reaction Mo(N(CH3)2)4* + O* → Mo(CH3NCH2)(N(CH3)2)3* + OH* on Mo(110) precovered with 4.6 O per nm², surface cell area 1.75 nm² by optB88-vdW//rev-vdW-DF2 (remark: the same calculation in rev-vdW-DF2 missed its lab check on clean surfaces' barriers; the clean surface's cell may differ in width) -> ΔE_TS relative to the clean surface (gas-phase reference for both) 0.52 eV
dissociation of adsorbed RuO4 into adsorbed RuO3 and O on NH-precovered Ru(0001) (5.9 NH per nm²), surface cell area 1.02 nm² by RPBE//rev-vdW-DF2 (remark: the clean surface's value is doubtful) -> ΔE_TS relative to the clean surface (gas-phase reference for both) 0.75 eV